Relaxed structures from a DFT study of an adlayer of CH2CHCH2 on Al-terminated Ni2Al3(10-11)

They can include metastable forms and reference structures, such as a clean host or a free molecule. Learned potentials proposed many of the starting structures, and made any amorphous part.

A slab (Al60C9H15Ni30), relaxed in rev-vdW-DF2 with the first 50 atoms held:
114
Lattice="11.7163 0 0 -5.5533 10.3166 0 0 0 27.5" pbc="T T F"
Al 5.361 1.13 6
Al 1.908 3.193 6
Al -1.546 5.256 6
Al 6.716 7.32 6
Al 3.262 9.383 6
Al 2.685 0.572 6.108
Al 8.154 1.882 6.054
Al -0.769 2.635 6.108
Al 4.7 3.946 6.054
Al 7.493 4.698 6.108
Al 1.246 6.009 6.054
Al 4.039 6.762 6.108
Al -2.208 8.072 6.054
Al 0.585 8.825 6.108
Al 6.055 10.136 6.054
Ni 9.837 0.777 7.418
Ni 6.383 2.841 7.418
Ni 2.929 4.904 7.418
Ni -0.524 6.967 7.418
Ni -3.978 9.031 7.418
Ni 7.162 0.221 7.528
Ni 3.708 2.284 7.528
Ni 0.254 4.348 7.528
Ni -3.2 6.411 7.528
Ni 5.063 8.474 7.528
Al 2.598 0.427 8.839
Al -0.856 2.49 8.839
Al 7.407 4.553 8.839
Al 3.953 6.617 8.839
Al 0.499 8.68 8.839
Al 5.391 1.179 8.892
Al 8.184 1.932 8.946
Al 1.937 3.243 8.892
Al 4.73 3.995 8.946
Al -1.517 5.306 8.892
Al 1.276 6.059 8.946
Al 6.746 7.369 8.892
Al -2.178 8.122 8.946
Al 3.292 9.433 8.892
Al 6.085 10.185 8.946
Ni 7.074 0.074 10.257
Ni 3.62 2.138 10.257
Ni 0.166 4.201 10.257
Ni -3.287 6.264 10.257
Ni 4.975 8.328 10.257
Ni 0.945 1.582 10.366
Ni 9.207 3.645 10.366
Ni 5.753 5.708 10.366
Ni 2.299 7.771 10.366
Ni -1.155 9.835 10.366
Al 8.121 1.82 11.628
Al 6.019 10.072 11.626
Al 5.457 1.235 11.678
Al 1.964 3.354 11.669
Al 4.633 3.855 11.687
Al 1.184 5.954 11.698
Al 6.77 7.456 11.677
Al -2.234 7.949 11.692
Al 3.323 9.479 11.749
Al 2.639 0.52 11.768
Al -0.807 2.563 11.78
Al 7.463 4.631 11.769
Al -1.47 5.328 11.834
Al 3.974 6.682 11.766
Al 0.548 8.728 11.779
Ni 5.667 5.539 13.09
Ni -1.262 9.687 13.088
Ni 9.893 0.852 13.203
Ni 0.833 1.376 13.233
Ni 6.402 2.953 13.18
Ni 9.096 3.464 13.21
Ni 2.993 5.005 13.213
Ni -0.456 7.055 13.236
Ni -3.88 9.11 13.173
Ni 2.212 7.604 13.285
Al 5.159 1.254 14.262
Al 7.913 1.573 14.346
Al 2.128 3.071 14.264
Al 6.976 7.176 14.258
Al 5.89 9.726 14.347
Al 3.253 9.384 14.434
Al -0.811 2.513 14.615
Al -1.713 5.356 14.581
Al 1.19 5.846 14.582
Al 2.617 0.425 14.726
Al 4.632 3.899 14.692
Al 7.395 4.566 14.705
Al 4.166 6.738 14.656
Al -2.199 7.993 14.676
Al 0.504 8.881 14.658
C -0.891 4.778 16.401
C 0.547 5.313 16.417
C -0.929 3.247 16.47
C 5.121 4.661 16.542
C -1.768 8.809 16.538
C 6.647 4.594 16.619
C 4.507 6.062 16.57
C -0.255 9.038 16.564
C -2.618 10.074 16.631
H 9.789 2.902 16.803
H 1.237 4.631 16.949
H 0.592 6.281 16.949
H -3.62 9.845 17.036
H 0.012 10.011 17.014
H 6.971 3.643 17.078
H 3.515 6.04 17.054
H 5.128 6.783 17.131
H -0.189 2.843 17.187
H -1.482 5.225 17.222
H 7.086 5.414 17.216
H 0.253 8.265 17.165
H 3.388 0.532 17.276
H 4.656 4.011 17.305
H -2.068 8.06 17.293

A slab (Al60C9H15Ni30), relaxed in rev-vdW-DF2 with the first 50 atoms held:
114
Lattice="11.7163 0 0 -5.5533 10.3166 0 0 0 27.5" pbc="T T F"
Al 5.361 1.13 6
Al 1.908 3.193 6
Al -1.546 5.256 6
Al 6.716 7.32 6
Al 3.262 9.383 6
Al 2.685 0.572 6.108
Al 8.154 1.882 6.054
Al -0.769 2.635 6.108
Al 4.7 3.946 6.054
Al 7.493 4.698 6.108
Al 1.246 6.009 6.054
Al 4.039 6.762 6.108
Al -2.208 8.072 6.054
Al 0.585 8.825 6.108
Al 6.055 10.136 6.054
Ni 9.837 0.777 7.418
Ni 6.383 2.841 7.418
Ni 2.929 4.904 7.418
Ni -0.524 6.967 7.418
Ni -3.978 9.031 7.418
Ni 7.162 0.221 7.528
Ni 3.708 2.284 7.528
Ni 0.254 4.348 7.528
Ni -3.2 6.411 7.528
Ni 5.063 8.474 7.528
Al 2.598 0.427 8.839
Al -0.856 2.49 8.839
Al 7.407 4.553 8.839
Al 3.953 6.617 8.839
Al 0.499 8.68 8.839
Al 5.391 1.179 8.892
Al 8.184 1.932 8.946
Al 1.937 3.243 8.892
Al 4.73 3.995 8.946
Al -1.517 5.306 8.892
Al 1.276 6.059 8.946
Al 6.746 7.369 8.892
Al -2.178 8.122 8.946
Al 3.292 9.433 8.892
Al 6.085 10.185 8.946
Ni 7.074 0.074 10.257
Ni 3.62 2.138 10.257
Ni 0.166 4.201 10.257
Ni -3.287 6.264 10.257
Ni 4.975 8.328 10.257
Ni 0.945 1.582 10.366
Ni 9.207 3.645 10.366
Ni 5.753 5.708 10.366
Ni 2.299 7.771 10.366
Ni -1.155 9.835 10.366
Al 8.13 1.814 11.64
Al -2.255 8.016 11.642
Al 5.456 1.243 11.708
Al 1.986 3.323 11.674
Al 4.652 3.859 11.698
Al -1.494 5.392 11.714
Al 1.194 5.926 11.701
Al 3.972 6.65 11.712
Al 6.777 7.42 11.732
Al 3.321 9.486 11.731
Al 5.998 10.039 11.686
Al 2.656 0.503 11.785
Al -0.812 2.577 11.786
Al 7.452 4.593 11.753
Al 0.515 8.741 11.755
Ni 0.843 1.408 13.111
Ni 9.908 0.856 13.213
Ni 5.678 5.517 13.202
Ni -0.428 7.056 13.244
Ni 2.167 7.618 13.211
Ni -3.94 9.127 13.208
Ni 6.415 2.967 13.251
Ni 9.116 3.43 13.255
Ni 3.007 5.023 13.26
Ni -1.298 9.641 13.268
Al 5.213 1.212 14.326
Al 1.907 3.197 14.265
Al -1.375 5.152 14.332
Al 7.934 1.548 14.361
Al 4.099 6.853 14.428
Al 6.701 7.346 14.378
Al -2.4 7.706 14.364
Al 3.308 9.375 14.375
Al 7.564 4.708 14.606
Al 0.573 8.888 14.609
Al 2.567 0.535 14.713
Al -0.741 2.511 14.721
Al 4.583 3.822 14.661
Al 1.213 5.856 14.665
Al 5.972 9.982 14.664
C 0.256 0.414 16.526
C 1.792 0.459 16.604
C -0.439 1.784 16.607
C 7.354 4.401 16.748
C 4.875 3.926 16.842
C 1.397 6.252 16.818
C 0.614 8.652 16.779
H 7.618 3.351 16.921
C 6 4.766 16.924
C 0.421 7.261 16.923
H 10.27 1.672 17.049
H 5.798 5.845 16.986
H 2.44 6.543 16.991
H -0.621 6.918 16.978
H 1.605 9.047 17.029
H -3.377 9.838 17.045
H 5.015 2.866 17.076
H 8.098 5.113 17.122
H -0.213 9.295 17.098
H 2.153 1.287 17.243
H 3.922 4.338 17.188
H 1.128 5.263 17.205
H 0.115 2.494 17.251
H 6.014 10.046 17.296

A slab (Al60C9H15Ni30), relaxed in rev-vdW-DF2 with the first 50 atoms held:
114
Lattice="11.7163 0 0 -5.5533 10.3166 0 0 0 27.5" pbc="T T F"
Al 5.361 1.13 6
Al 1.908 3.193 6
Al -1.546 5.256 6
Al 6.716 7.32 6
Al 3.262 9.383 6
Al 2.685 0.572 6.108
Al 8.154 1.882 6.054
Al -0.769 2.635 6.108
Al 4.7 3.946 6.054
Al 7.493 4.698 6.108
Al 1.246 6.009 6.054
Al 4.039 6.762 6.108
Al -2.208 8.072 6.054
Al 0.585 8.825 6.108
Al 6.055 10.136 6.054
Ni 9.837 0.777 7.418
Ni 6.383 2.841 7.418
Ni 2.929 4.904 7.418
Ni -0.524 6.967 7.418
Ni -3.978 9.031 7.418
Ni 7.162 0.221 7.528
Ni 3.708 2.284 7.528
Ni 0.254 4.348 7.528
Ni -3.2 6.411 7.528
Ni 5.063 8.474 7.528
Al 2.598 0.427 8.839
Al -0.856 2.49 8.839
Al 7.407 4.553 8.839
Al 3.953 6.617 8.839
Al 0.499 8.68 8.839
Al 5.391 1.179 8.892
Al 8.184 1.932 8.946
Al 1.937 3.243 8.892
Al 4.73 3.995 8.946
Al -1.517 5.306 8.892
Al 1.276 6.059 8.946
Al 6.746 7.369 8.892
Al -2.178 8.122 8.946
Al 3.292 9.433 8.892
Al 6.085 10.185 8.946
Ni 7.074 0.074 10.257
Ni 3.62 2.138 10.257
Ni 0.166 4.201 10.257
Ni -3.287 6.264 10.257
Ni 4.975 8.328 10.257
Ni 0.945 1.582 10.366
Ni 9.207 3.645 10.366
Ni 5.753 5.708 10.366
Ni 2.299 7.771 10.366
Ni -1.155 9.835 10.366
Al 8.121 1.817 11.624
Al 4.669 3.87 11.625
Al 2.003 3.314 11.663
Al 1.162 5.931 11.693
Al 3.995 6.677 11.747
Al 6.82 7.448 11.661
Al -2.241 7.985 11.707
Al 0.494 8.687 11.704
Al 3.294 9.503 11.718
Al 5.995 10.03 11.69
Al 2.63 0.48 11.754
Al 5.43 1.207 11.769
Al -0.819 2.568 11.771
Al 7.453 4.618 11.772
Al -1.512 5.358 11.831
Ni 0.825 1.416 13.095
Ni 9.917 0.836 13.194
Ni 6.425 2.915 13.225
Ni 9.103 3.458 13.219
Ni 2.946 5.038 13.22
Ni 5.642 5.505 13.195
Ni 2.23 7.586 13.192
Ni -3.912 9.135 13.222
Ni -1.287 9.699 13.243
Ni -0.478 7.073 13.268
Al 1.659 3.331 14.233
Al 7.991 1.522 14.339
Al 4.427 3.614 14.344
Al 6.583 7.425 14.254
Al 3.464 9.277 14.336
Al 0.682 8.939 14.4
Al 5.319 1.141 14.469
Al 7.419 4.629 14.595
Al -1.402 5.154 14.585
Al -2.302 7.973 14.622
Al 2.586 0.673 14.66
Al -0.844 2.479 14.708
Al 1.149 5.95 14.654
Al 4.048 6.639 14.662
Al 6.042 10.033 14.701
C -2.254 5.641 16.415
C 0.31 0.517 16.545
C 8.072 4.986 16.457
C -2.327 7.175 16.474
C 1.84 0.643 16.572
C -0.462 1.84 16.619
C 3.888 6.357 16.782
H 8.152 3.961 16.869
C 1.404 5.918 16.856
C 2.532 6.742 16.948
H -1.399 7.591 16.915
H 1.533 4.847 17.047
H 4.127 5.304 16.979
H 2.342 7.823 17.017
H 2.178 1.525 17.147
H 10.264 1.683 17.083
H 7.369 5.537 17.111
H -3.16 7.525 17.114
H -3.264 10.072 17.053
H 0.06 2.603 17.226
H -1.629 5.247 17.239
H 0.446 6.327 17.185
H 4.636 7.057 17.171
H 6.126 10.134 17.327

A slab (Al60C9H15Ni30), relaxed in rev-vdW-DF2 with the first 50 atoms held:
114
Lattice="11.7163 0 0 -5.5533 10.3166 0 0 0 27.5" pbc="T T F"
Al 5.361 1.13 6
Al 1.908 3.193 6
Al -1.546 5.256 6
Al 6.716 7.32 6
Al 3.262 9.383 6
Al 2.685 0.572 6.108
Al 8.154 1.882 6.054
Al -0.769 2.635 6.108
Al 4.7 3.946 6.054
Al 7.493 4.698 6.108
Al 1.246 6.009 6.054
Al 4.039 6.762 6.108
Al -2.208 8.072 6.054
Al 0.585 8.825 6.108
Al 6.055 10.136 6.054
Ni 9.837 0.777 7.418
Ni 6.383 2.841 7.418
Ni 2.929 4.904 7.418
Ni -0.524 6.967 7.418
Ni -3.978 9.031 7.418
Ni 7.162 0.221 7.528
Ni 3.708 2.284 7.528
Ni 0.254 4.348 7.528
Ni -3.2 6.411 7.528
Ni 5.063 8.474 7.528
Al 2.598 0.427 8.839
Al -0.856 2.49 8.839
Al 7.407 4.553 8.839
Al 3.953 6.617 8.839
Al 0.499 8.68 8.839
Al 5.391 1.179 8.892
Al 8.184 1.932 8.946
Al 1.937 3.243 8.892
Al 4.73 3.995 8.946
Al -1.517 5.306 8.892
Al 1.276 6.059 8.946
Al 6.746 7.369 8.892
Al -2.178 8.122 8.946
Al 3.292 9.433 8.892
Al 6.085 10.185 8.946
Ni 7.074 0.074 10.257
Ni 3.62 2.138 10.257
Ni 0.166 4.201 10.257
Ni -3.287 6.264 10.257
Ni 4.975 8.328 10.257
Ni 0.945 1.582 10.366
Ni 9.207 3.645 10.366
Ni 5.753 5.708 10.366
Ni 2.299 7.771 10.366
Ni -1.155 9.835 10.366
Al 1.197 5.954 11.641
Al 6.03 10.066 11.641
Al 5.439 1.26 11.676
Al 8.104 1.798 11.7
Al 1.964 3.331 11.706
Al 4.65 3.861 11.7
Al 7.428 4.59 11.718
Al -1.485 5.357 11.731
Al 6.776 7.422 11.731
Al -2.265 7.976 11.685
Al 3.357 9.498 11.706
Al 2.64 0.512 11.783
Al -0.811 2.53 11.754
Al 3.966 6.675 11.754
Al 0.554 8.757 11.783
Ni -1.258 9.661 13.11
Ni 9.133 3.454 13.201
Ni 5.621 5.553 13.201
Ni -0.487 7.065 13.209
Ni -3.91 9.11 13.21
Ni 9.868 0.903 13.252
Ni 0.848 1.362 13.26
Ni 6.456 2.962 13.269
Ni 3.026 4.991 13.253
Ni 2.152 7.582 13.259
Al 5.362 1.132 14.268
Al 2.057 3.095 14.323
Al 3.105 9.468 14.322
Al 7.544 4.784 14.44
Al -1.573 5.288 14.376
Al 1.049 5.646 14.364
Al 6.757 7.311 14.377
Al 5.829 9.79 14.363
Al -0.706 2.644 14.607
Al 4.017 6.822 14.606
Al 2.71 0.446 14.716
Al 8.037 1.761 14.662
Al 4.65 3.787 14.663
Al -2.297 7.922 14.663
Al 0.463 8.788 14.716
C -1.847 8.673 16.525
C -0.313 8.714 16.605
C -2.54 10.044 16.606
C 8.342 1.845 16.845
C -0.904 2.353 16.75
C 4.583 4.098 16.846
C 3.851 6.513 16.75
H -0.626 1.307 16.928
C 9.454 2.7 16.926
C 4.804 5.484 16.926
H 2.799 6.259 16.928
H 9.237 3.776 16.988
H 5.853 5.806 16.986
H 0.069 7.775 17.047
H -3.547 9.934 17.047
H 8.497 0.785 17.073
H -0.169 3.077 17.119
H 3.579 3.728 17.076
H 4.137 7.504 17.119
H 3.57 0.438 17.247
H 7.384 2.241 17.198
H 5.39 3.448 17.197
H 0.05 9.54 17.246
H -2.256 7.99 17.293

A slab (Al60C12H20Ni30), relaxed in rev-vdW-DF2 with the first 50 atoms held:
122
Lattice="11.7163 0 0 -5.5533 10.3166 0 0 0 27.5" pbc="T T F"
Al 5.361 1.13 6
Al 1.908 3.193 6
Al -1.546 5.256 6
Al 6.716 7.32 6
Al 3.262 9.383 6
Al 2.685 0.572 6.108
Al 8.154 1.882 6.054
Al -0.769 2.635 6.108
Al 4.7 3.946 6.054
Al 7.493 4.698 6.108
Al 1.246 6.009 6.054
Al 4.039 6.762 6.108
Al -2.208 8.072 6.054
Al 0.585 8.825 6.108
Al 6.055 10.136 6.054
Ni 9.837 0.777 7.418
Ni 6.383 2.841 7.418
Ni 2.929 4.904 7.418
Ni -0.524 6.967 7.418
Ni -3.978 9.031 7.418
Ni 7.162 0.221 7.528
Ni 3.708 2.284 7.528
Ni 0.254 4.348 7.528
Ni -3.2 6.411 7.528
Ni 5.063 8.474 7.528
Al 2.598 0.427 8.839
Al -0.856 2.49 8.839
Al 7.407 4.553 8.839
Al 3.953 6.617 8.839
Al 0.499 8.68 8.839
Al 5.391 1.179 8.892
Al 8.184 1.932 8.946
Al 1.937 3.243 8.892
Al 4.73 3.995 8.946
Al -1.517 5.306 8.892
Al 1.276 6.059 8.946
Al 6.746 7.369 8.892
Al -2.178 8.122 8.946
Al 3.292 9.433 8.892
Al 6.085 10.185 8.946
Ni 7.074 0.074 10.257
Ni 3.62 2.138 10.257
Ni 0.166 4.201 10.257
Ni -3.287 6.264 10.257
Ni 4.975 8.328 10.257
Ni 0.945 1.582 10.366
Ni 9.207 3.645 10.366
Ni 5.753 5.708 10.366
Ni 2.299 7.771 10.366
Ni -1.155 9.835 10.366
Al 5.452 1.259 11.647
Al 8.133 1.796 11.616
Al 4.613 3.876 11.673
Al 7.443 4.625 11.73
Al -1.44 5.378 11.664
Al 1.217 5.924 11.706
Al 6.773 7.465 11.663
Al -2.266 7.969 11.683
Al 0.538 8.733 11.748
Al 6.002 10.059 11.692
Al 2.626 0.492 11.752
Al -0.815 2.547 11.763
Al 1.945 3.29 11.818
Al 3.982 6.669 11.77
Al 3.32 9.461 11.827
Ni 9.088 3.488 13.147
Ni -1.258 9.669 13.067
Ni 9.907 0.835 13.22
Ni 0.857 1.43 13.211
Ni 6.418 2.965 13.164
Ni 2.963 4.99 13.249
Ni 5.674 5.507 13.193
Ni -0.477 7.078 13.204
Ni 2.205 7.643 13.228
Ni -3.899 9.113 13.197
Al 5.284 1.178 14.225
Al -1.738 5.409 14.246
Al 6.957 7.205 14.242
Al 7.963 1.616 14.321
Al 2.716 0.492 14.648
Al -0.894 2.59 14.572
Al 1.978 3.137 14.577
Al 4.587 3.774 14.597
Al 7.461 4.567 14.648
Al 1.142 5.957 14.604
Al 4.062 6.678 14.57
Al 0.494 8.873 14.631
Al 3.178 9.441 14.619
Al 6.055 9.999 14.584
Al -2.223 8.033 14.7
C -0.304 3.075 16.425
C 1.117 3.656 16.394
C 4.174 7.424 16.438
C 4.049 8.95 16.416
C 1.107 5.186 16.463
C -1.748 8.835 16.543
C 5.42 9.63 16.457
C -0.221 8.892 16.568
C -2.466 10.183 16.583
C 4.8 3.944 16.803
C 7.269 4.471 16.778
H 10.882 0.314 16.911
H 6.381 2.526 16.948
C 6.154 3.601 16.904
H 2.045 5.547 16.918
H 3.289 6.987 16.934
H -0.301 2.105 16.951
H -0.999 3.729 16.987
H 4.517 4.981 17.004
H 5.056 7.102 17.026
H 0.196 7.988 17.045
H 4.068 3.194 17.116
H 8.229 4.073 17.127
H 7.106 5.519 17.061
H 0.282 5.564 17.097
H 6.141 9.062 17.076
H 0.164 9.765 17.127
H -3.457 10.086 17.057
H 3.651 0.629 17.153
H 1.717 3.23 17.221
H 3.409 9.3 17.247
H -2.135 8.153 17.322

A slab (Al60C12H20Ni30), relaxed in rev-vdW-DF2 with the first 50 atoms held:
122
Lattice="11.7163 0 0 -5.5533 10.3166 0 0 0 27.5" pbc="T T F"
Al 5.361 1.13 6
Al 1.908 3.193 6
Al -1.546 5.256 6
Al 6.716 7.32 6
Al 3.262 9.383 6
Al 2.685 0.572 6.108
Al 8.154 1.882 6.054
Al -0.769 2.635 6.108
Al 4.7 3.946 6.054
Al 7.493 4.698 6.108
Al 1.246 6.009 6.054
Al 4.039 6.762 6.108
Al -2.208 8.072 6.054
Al 0.585 8.825 6.108
Al 6.055 10.136 6.054
Ni 9.837 0.777 7.418
Ni 6.383 2.841 7.418
Ni 2.929 4.904 7.418
Ni -0.524 6.967 7.418
Ni -3.978 9.031 7.418
Ni 7.162 0.221 7.528
Ni 3.708 2.284 7.528
Ni 0.254 4.348 7.528
Ni -3.2 6.411 7.528
Ni 5.063 8.474 7.528
Al 2.598 0.427 8.839
Al -0.856 2.49 8.839
Al 7.407 4.553 8.839
Al 3.953 6.617 8.839
Al 0.499 8.68 8.839
Al 5.391 1.179 8.892
Al 8.184 1.932 8.946
Al 1.937 3.243 8.892
Al 4.73 3.995 8.946
Al -1.517 5.306 8.892
Al 1.276 6.059 8.946
Al 6.746 7.369 8.892
Al -2.178 8.122 8.946
Al 3.292 9.433 8.892
Al 6.085 10.185 8.946
Ni 7.074 0.074 10.257
Ni 3.62 2.138 10.257
Ni 0.166 4.201 10.257
Ni -3.287 6.264 10.257
Ni 4.975 8.328 10.257
Ni 0.945 1.582 10.366
Ni 9.207 3.645 10.366
Ni 5.753 5.708 10.366
Ni 2.299 7.771 10.366
Ni -1.155 9.835 10.366
Al 4.677 3.864 11.628
Al 3.336 9.537 11.646
Al 2.599 0.431 11.687
Al 8.086 1.799 11.685
Al -0.84 2.536 11.725
Al 1.999 3.295 11.691
Al -1.476 5.396 11.659
Al 1.188 5.917 11.677
Al 3.985 6.673 11.737
Al -2.275 7.996 11.704
Al 0.54 8.718 11.743
Al 6.011 10.026 11.683
Al 5.405 1.208 11.833
Al 7.441 4.605 11.762
Al 6.784 7.401 11.809
Ni 0.819 1.431 13.141
Ni 9.932 0.872 13.235
Ni 6.446 2.885 13.239
Ni 9.096 3.462 13.187
Ni 2.957 5.011 13.194
Ni 5.661 5.559 13.173
Ni -0.473 7.068 13.237
Ni 2.208 7.549 13.201
Ni -3.935 9.118 13.243
Ni -1.212 9.675 13.186
Al 3.505 9.252 14.217
Al 1.874 3.222 14.298
Al 4.552 3.731 14.342
Al -1.486 5.231 14.253
Al 2.687 0.627 14.384
Al 8.118 1.686 14.582
Al -0.778 2.647 14.606
Al 7.447 4.617 14.576
Al 1.12 5.829 14.634
Al 4.011 6.644 14.625
Al 6.588 7.417 14.565
Al -2.259 7.989 14.611
Al 0.648 8.778 14.558
Al 6.036 10.057 14.642
Al 5.247 1.198 14.656
C 6.092 0.697 16.443
C 7.523 5.379 16.44
C 7.424 6.913 16.401
C 7.468 1.377 16.473
C -2.916 7.599 16.477
C 0.646 9.483 16.453
C -0.838 2.412 16.746
C 1.333 6.026 16.791
C 3.778 6.644 16.801
C 5.919 10.28 16.842
C 0.062 1.328 16.917
H 7.376 2.398 16.891
H 6.607 4.946 16.892
C 2.708 5.738 16.928
H -3.014 8.606 16.928
H -0.274 9.042 16.883
H 1.131 1.584 16.976
H 9.827 2.219 16.986
H 2.98 4.675 16.997
H 1.012 7.051 17.001
H 3.567 7.698 17.013
H 4.884 9.98 17.041
H 8.173 0.826 17.129
H -0.482 3.382 17.107
H 8.366 5.027 17.066
H 4.76 6.306 17.147
H -2.209 7.038 17.119
H 1.489 9.14 17.086
H 0.64 5.261 17.154
H 6.778 7.271 17.227
H -5.04 9.568 17.179
H 5.465 1.048 17.285

A slab (Al60C12H20Ni30), relaxed in rev-vdW-DF2 with the first 50 atoms held:
122
Lattice="11.7163 0 0 -5.5533 10.3166 0 0 0 27.5" pbc="T T F"
Al 5.361 1.13 6
Al 1.908 3.193 6
Al -1.546 5.256 6
Al 6.716 7.32 6
Al 3.262 9.383 6
Al 2.685 0.572 6.108
Al 8.154 1.882 6.054
Al -0.769 2.635 6.108
Al 4.7 3.946 6.054
Al 7.493 4.698 6.108
Al 1.246 6.009 6.054
Al 4.039 6.762 6.108
Al -2.208 8.072 6.054
Al 0.585 8.825 6.108
Al 6.055 10.136 6.054
Ni 9.837 0.777 7.418
Ni 6.383 2.841 7.418
Ni 2.929 4.904 7.418
Ni -0.524 6.967 7.418
Ni -3.978 9.031 7.418
Ni 7.162 0.221 7.528
Ni 3.708 2.284 7.528
Ni 0.254 4.348 7.528
Ni -3.2 6.411 7.528
Ni 5.063 8.474 7.528
Al 2.598 0.427 8.839
Al -0.856 2.49 8.839
Al 7.407 4.553 8.839
Al 3.953 6.617 8.839
Al 0.499 8.68 8.839
Al 5.391 1.179 8.892
Al 8.184 1.932 8.946
Al 1.937 3.243 8.892
Al 4.73 3.995 8.946
Al -1.517 5.306 8.892
Al 1.276 6.059 8.946
Al 6.746 7.369 8.892
Al -2.178 8.122 8.946
Al 3.292 9.433 8.892
Al 6.085 10.185 8.946
Ni 7.074 0.074 10.257
Ni 3.62 2.138 10.257
Ni 0.166 4.201 10.257
Ni -3.287 6.264 10.257
Ni 4.975 8.328 10.257
Ni 0.945 1.582 10.366
Ni 9.207 3.645 10.366
Ni 5.753 5.708 10.366
Ni 2.299 7.771 10.366
Ni -1.155 9.835 10.366
Al 5.989 10.083 11.617
Al 2.636 0.489 11.737
Al 5.458 1.246 11.679
Al 8.102 1.797 11.676
Al 4.616 3.851 11.686
Al 7.449 4.606 11.746
Al -1.444 5.383 11.665
Al 1.227 5.92 11.696
Al 6.784 7.457 11.651
Al -2.247 7.977 11.676
Al -0.834 2.558 11.761
Al 1.939 3.295 11.817
Al 3.981 6.672 11.758
Al 0.53 8.73 11.756
Al 3.299 9.472 11.821
Ni 5.667 5.543 13.066
Ni 9.843 0.868 13.21
Ni 0.84 1.43 13.15
Ni 6.409 2.951 13.195
Ni 9.079 3.473 13.211
Ni 2.99 4.986 13.224
Ni -0.472 7.064 13.235
Ni 2.223 7.629 13.216
Ni -3.885 9.102 13.176
Ni -1.287 9.665 13.195
Al 6.758 7.292 14.231
Al 5.059 1.328 14.262
Al -1.69 5.339 14.263
Al 5.922 9.878 14.315
Al 2.539 0.483 14.626
Al 7.97 1.749 14.559
Al -0.838 2.533 14.58
Al 2.084 3.125 14.571
Al 1.175 5.899 14.563
Al 4.087 6.669 14.63
Al -2.295 7.917 14.639
Al 0.525 8.84 14.571
Al 3.389 9.312 14.604
Al 4.668 3.932 14.689
Al 7.4 4.666 14.667
C 7.995 0.989 16.434
C -0.187 2.873 16.443
C 1.167 3.59 16.383
C 1.001 5.117 16.411
C 2.581 9.777 16.42
C 5.181 4.745 16.54
C 1.221 9.072 16.457
C 6.702 4.657 16.598
C 4.614 6.164 16.56
C 2.187 0.142 16.759
H -0.072 1.849 16.846
H 1.349 8.023 16.789
C -2.368 8.139 16.802
H 8.905 1.453 16.862
H 1.85 5.581 16.944
C -2.311 9.543 16.919
H -4.389 10.081 16.882
H 7.027 3.691 17.021
H 0.087 5.421 16.957
H 5.32 6.895 16.995
H -3.319 7.652 17.046
H -1.31 9.983 17.009
H 2.346 1.156 17.137
H 7.143 1.322 17.058
H -0.905 3.392 17.108
H -1.486 7.587 17.145
H 1.819 3.271 17.22
H 7.152 5.457 17.215
H 3.692 6.223 17.162
H 0.544 9.551 17.188
H 4.703 4.114 17.311
H 3.225 9.431 17.25
